Crystal	Space group	Case	Theory	Result	measured
L10 VPt	-	+4.5% equibiaxial strain in (100), other strain components zero	r²SCAN	lowest ω_opt(Γ) (< 0 if imaginary) 122.5 cm⁻¹	-
MgZn2WN4	I-42m	-	HSE	computed bandgap 3.6 eV	-
NbPtSi	P63mc	-	GGA-PBEsol	lowest ω_opt(Γ) (< 0 if imaginary) 100.5 cm⁻¹; phonon resistivity ρ_ph perpendicular to c at T = 300 K 78.31 μΩ-cm; phonon resistivity ρ_ph parallel to c at T = 300 K 96.32 μΩ-cm; electron-phonon coupling parameter 0.858	-
Ga2 S5	C2/m	-	DD-r2SCANH	computed bandgap 2.3 eV	-
KLaPo2	P63/mmc	-	vdW-DF-C09	ΔH_f -1.3 eV atom⁻¹	-
As2 Ga2 In1 P1	Cm	-	PET-OMat-S (machine-learned potential)	B_0 59 GPa	-
Ti2CB	P-3m1	-	SevenNet-0 (machine-learned potential)	lowest ω_opt(Γ) (< 0 if imaginary) 121.8 cm⁻¹	-
Cu2 In1	Fd3̄m	-	PET-OMat-S (machine-learned potential)	volume per atom 15 A^3/atom	-
Cu3AlS4	I-42m	+2.25% uniaxial strain along [001]	PBEsol+DMFT	largest persistent d-electron local moment in the paramagnet 0.036 μB; largest instantaneous d-shell magnetic moment 0.486 μB; quasiparticle mass enhancement factor m*/m_b 1.032	-
Al4 In2 P5 Sb1	P3m1	-	r²SCAN	ΔH_f -0.5 eV atom⁻¹	-
Ge1 Mg2 O4	Imma	-	sX-LDA	computed direct gap E_g,dir 4.821 eV	Ge1 Mg2 O4 (spinel, Fd-3m): optical gap 5.1 eV (film, spectroscopic ellipsometry)
Al1 Ca1 Pt2 Zr1	I4̄m2	-	r²SCAN	phonon resistivity ρ_ph perpendicular to c at T = 300 K 64.28 μΩ-cm; phonon resistivity ρ_ph parallel to c at T = 300 K 69.35 μΩ-cm; electron-phonon coupling parameter 0.684; electron MFP at 300 K 2.754 nm	-